| Compound | Space group | System | Theory | Calculated band gap Eg [eV] | measured |
|---|---|---|---|---|---|
| monoclinic In₃Ga₂AlP₆ | Pm, monoclinic | at 6 GPa | HSE06@PBE | 2.00 | - |
| BeO | P42/mnm | +1% biaxial strain in the (100) plane | DFT (PBEsol) | 6.93 | unstrained BeO (adamantine): band gap = 10.5 eV (300 K) |
| tetragonal Mn₂Cu₃ | I4/mmm, tetragonal | on the lattice of Mn2Au3 | BEEF-vdW | 0.00 | - |
| orthorhombic Ge₂Si₂C | Imm2, orthorhombic | at 8 GPa | OFR2 | 0.00 | - |